First-principles data

compound & space group & case & functional & remark & result \\
\hline
Ga$_{2}$IBr & #12 & (001) biaxial strain, ε = -1.6% & rev-vdW-DF2 & - & average volume per atom 34.3 Å³ per atom \\
LaSb & #123 & using the PuSb cell parameters & WC & - & mean density of states in a window of roughly ±0.2 eV centred on E$_{F}$ 0.763 states/eV per atom; average v$_{F}$ 3.775 10⁵ m/s \\
Na$_{2}$SnS$_{2}$Te & #44 & - & PBEsol & - & calculated energy gap 1.53 eV \\
Ru$_{7}$Si$_{2}$O$_{12}$ & #15 & - & r2SCAN & doubtful: the cells may be in different spin or electronic states, so their differences needn't come from the stated change & lowest zone-centre optic mode frequency (negative when imaginary) 40.61 cm^-1 \\